Computed values

rev-vdW-DF2 gives Co diffusion along the coherent interface of Cu(111) with two sheets of h-BN (matched at 1:1 surface cells, rotated by 0°, BN strained by 0.7% and 0.7%) (remark: the same calculation in r2SCAN missed its lab check; an idealized interface) a substitutional Co energy relative to the most stable Co site there of 0.00 eV, an excess energy of the Co_Cu–V_Cu defect complex over the most favorable Co state there of 0.84 eV and an energy of interstitial or interstitialcy Co above the most favourable Co configuration there of 1.10 eV.